Formula; Space group; Theory; Result
sodium niobate (NaNbO₃); R3c, #161; HSE06+BSE; "binding energy of the lowest direct exciton 0.709 eV; refractive index at 589 nm with excitons 2.298"
ordered Mg₀.₇₅Zn₀.₂₅O; I4̄2m, #121; HSE06+BSE; "binding energy of the lowest direct exciton 0.529 eV; energy of the lowest bright exciton 3.958 eV; refractive index at 589 nm with excitons 1.831"